Calculated properties

thermal ALD of Rh on Rh(100) from Rh(cod)Cp, then O2, then H2, doses: 10 Pa for 2 s then 100 Pa for 10 s then 100 Pa for 10 s, with 5 s purges, cod: 1,5-cyclooctadiene by a mean-field microkinetic model on optB88-vdW//rev-vdW-DF2 (worse than guessing on published processes) (remark: this model missed its lab check; the model has no sink for the precursor's carbon, so any that stays limits growth; saturation is unsure, as dense layers rebuild the surface; self-limited growth) → net Rh growth per cycle at 200 °C 1.7 atoms/nm², net Rh growth per cycle at 300 °C 1.7 atoms/nm², net Rh growth per cycle at 400 °C 1.4 atoms/nm²